Computed values

r2SCAN predicts that monoclinic MoDyO4Cl (C2/m, #12) (at a temperature of 300 K) has a lattice thermal conductivity along the a axis of 1.9 W/mK, a lattice thermal conductivity along the b axis of 1.8 W/mK and a κ_L,c of 2.2 W/mK.
HSE06+SOC gives holes in ZnIn2TeS3 (P1) a S (900 K, doping 1e+18 cm⁻³) of 672 μV/K, a S (900 K, doping 1e+19 cm⁻³) of 475 μV/K, a S (900 K, doping 1e+20 cm⁻³) of 285 μV/K and a S (900 K, doping 1e+21 cm⁻³) of 125 μV/K.
r2SCAN predicts that monoclinic Th2NaK3O6 (C2/c, #15) (remark: without LO-TO splitting) has a maximum zone-center phonon frequency (no LO-TO splitting) of 558 cm^-1.
r2SCAN+U gives alpha-MnMoO4-type VCrO4 (at a temperature of 600 K) a third-order force as a percentage of the second-order force for classical thermal displacements of 19, a percentage of the inverse lifetime of heat-carrying phonons due to four-phonon collisions of 17 and a percentage of κ_lat carried by phonon coherences of 17.